{"formula": "NiAs-type TiAs", "sg": "P6_3/mmc", "xc": "DFT-PBEsol", "basal-plane ρλ [10⁻¹⁶ Ω m²]": 17.25, "ρλ product along [001] [10⁻¹⁶ Ω m²]": 8.920}
{"formula": "cubic perovskite MoBaO3", "sg": "Pm-3m", "case": "-0.5% [001] uniaxial strain", "xc": "DFT-r2SCAN", "softest optical mode frequency at q = 0 (negative if unstable) [cm⁻¹]": 144.7}
{"formula": "trigonal V3TaS4Se4", "sg": "P3m1", "xc": "DFT-PBEsol", "electronic DOS in a window of about ±0.4 eV centered on the Fermi energy [states/eV per atom]": 0.509, "spin polarisation near the Fermi level [%]": -21.52, "max. atomic spin moment m_s [μB]": 1.201}
{"formula": "rhombohedral InAl4As4Bi", "sg": "R3m", "xc": "DFT (LDA)", "ΔH_f [eV per atom]": -0.28}